DFT results

At the r2SCAN+rVV10 level, the reaction Y* + Al(CH3)3(g) → [1 Al in Y's place]* + Y(CH3)3(g) at a top Y atom (originally bonded to 5 O) on clean bixbyite Y₂O₃(111) (lateral cell area of 1.94 nm²) (remark: not checked against measurements) shows a ΔE_conv of 3.50 eV.
According to r2SCAN+rVV10, the reaction Cr* + SiCl4(g) → [1 Si in Cr's place, with 1 Cl adsorbed]* + CrCl3(g) at a top Cr atom (originally bonded to 5 O) on bare Cr₂O₃(01-12) surface (lateral cell area of 1.32 nm²) (remark: not checked against measurements) has a ΔE_conv of 0.43 eV.
At the rev-vdW-DF2//r2SCAN+rVV10 level, the reaction Hf* + TiCl4(g) → [1 Ti in Hf's place]* + HfCl4(g) at a top Hf atom (originally bonded to 5 O) on adsorbate-free amorphous HfO₂ (lateral cell area of 1.19 nm²) (remark: not checked against measurements; one patch of a glass that a learned potential made) shows a ΔE_conv of 0.36 eV.
According to r2SCAN+rVV10, the reaction Mg* + In(CH3)3(g) → [1 In in Mg's place, with 1 CH3 adsorbed]* + Mg(CH3)2(g) at a top Mg atom (originally bonded to 5 O) on bare MgO(100) surface (lateral cell area of 1.41 nm²) (remark: not checked against measurements) has a ΔE_conv of 2.19 eV.
At the rev-vdW-DF2//r2SCAN+rVV10 level, the reaction Ga* + SiF4(g) → [1 Si in Ga's place, with 1 F adsorbed]* + GaF3(g) at a top Ga atom (originally bonded to 3 O) on clean (010) facet of β-Ga₂O₃ (lateral cell area of 1.37 nm²) (remark: not checked against measurements; the surface is metastable, as it has a lower form) shows a ΔE_conv of 0.23 eV.
At the r2SCAN+rVV10 level, the reaction Sn* + NbCl5(g) → [1 Nb in Sn's place, with 1 Cl adsorbed]* + SnCl4(g) at a top Sn atom (originally bonded to 5 O) on pristine rutile SnO₂(110) (lateral cell area of 1.29 nm²) (remark: not checked against measurements; sensitive to the slab's thickness) shows a ΔE_conv of -1.95 eV.
According to HSE06-D3(BJ)//r2SCAN+rVV10, the reaction Co* + BBr3(g) → [1 B in Co's place, with 1 Br adsorbed]* + CoBr2(g) at a top Co atom (originally bonded to 5 O) on bare CoO(100) (1.42 nm² cell) (remark: not checked against measurements) has a ΔE_conv of -1.42 eV.
At the rev-vdW-DF2//r2SCAN+rVV10 level, the reaction In* + AlCl3(g) → [1 Al in In's place]* + InCl3(g) at a top In atom (originally bonded to 5 O) on clean bixbyite In₂O₃(111) (lateral cell area of 1.78 nm²) (remark: not checked against measurements) shows a ΔE_conv of -0.99 eV.
At the rev-vdW-DF2//r2SCAN+rVV10 level, the reaction Zr* + HfCl4(g) → [1 Hf in Zr's place]* + ZrCl4(g) at a top Zr atom (originally bonded to 6 O) on adsorbate-free m-ZrO₂(-111) (lateral cell area of 1.33 nm²) (remark: not checked against measurements) shows a ΔE_conv of 0.01 eV.
According to rev-vdW-DF2//r2SCAN+rVV10, the reaction Cu* + AlCl3(g) → [1 Al in Cu's place, with 1 Cl adsorbed]* + CuCl2(g) at a top Cu atom (originally bonded to 3 O) on bare CuO(111) (1.39 nm² cell) (remark: not checked against measurements; a lower magnetic state may exist; its electronic state is in doubt; r2SCAN+rVV10 distorts this crystal's cell) has a ΔE_conv of -0.39 eV.
According to HSE06-D3(BJ)//r2SCAN+rVV10, the reaction Ti* + 2 BBr3(g) → [2 B in Ti's place, with 2 Br adsorbed]* + TiBr4(g) at a top Ti atom (originally bonded to 5 O) on pristine rutile TiO₂(110) (lateral cell area of 1.15 nm²) (remark: not checked against measurements; sensitive to the slab's thickness) has a ΔE_conv of -3.67 eV.
At the ωB97M-V//r2SCAN+rVV10 level, the reaction Al* + MoF6(g) → [1 Mo in Al's place, with 3 F adsorbed]* + AlF3(g) at a top Al atom (originally bonded to 3 O) on adsorbate-free amorphous Al₂O₃ (lateral cell area of 1.11 nm²) (remark: not checked against measurements; one patch of a glass that a learned potential made) shows a ΔE_conv of -3.94 eV.
According to rev-vdW-DF2//r2SCAN+rVV10, the reaction La* + TiCl4(g) → [1 Ti in La's place, with 1 Cl adsorbed]* + LaCl3(g) at a top La atom (originally bonded to 6 O) on bare hexagonal La2O3(0001) (1.20 nm² cell) (remark: not checked against measurements) has a ΔE_conv of -0.38 eV.
At the RPBE//r2SCAN+rVV10 level, the reaction Si* + TaF5(g) → [1 Ta in Si's place, with 1 F adsorbed]* + SiF4(g) at a top Si atom (originally bonded to 4 O) on a-SiO₂, 1.4 free OH per square nanometre (lateral cell area of 1.45 nm²) (remark: not checked against measurements; one patch of a glass that a learned potential made; the site is in a strained three-membered ring; the surface is metastable, as it has a lower form) shows a ΔE_conv of -0.58 eV.
According to RPBE//r2SCAN+rVV10, the reaction Zn* + GaCl3(g) → [1 Ga in Zn's place, with 1 Cl adsorbed]* + ZnCl2(g) at a top Zn atom (originally bonded to 3 O) on bare wurtzite ZnO(10-10) (1.34 nm² cell) (remark: not checked against measurements) has a ΔE_conv of -1.14 eV.
According to HSE06-D3(BJ)//r2SCAN+rVV10, the reaction Ni* + WCl6(g) → [1 W in Ni's place, with 4 Cl adsorbed]* + NiCl2(g) at a top Ni atom (originally bonded to 5 O) on bare NiO(100) surface (lateral cell area of 1.38 nm²) (remark: not checked against measurements; another spin state is close in energy) has a ΔE_conv of -2.64 eV.
According to ωB97M-V//r2SCAN+rVV10, the reaction Ca* + B(CH3)3(g) → [1 B in Ca's place, with 1 CH3 adsorbed]* + Ca(CH3)2(g) at a top Ca atom (originally bonded to 5 O) on bare CaO(100) surface (lateral cell area of 1.37 nm²) (remark: not checked against measurements) has a ΔE_conv of 4.67 eV.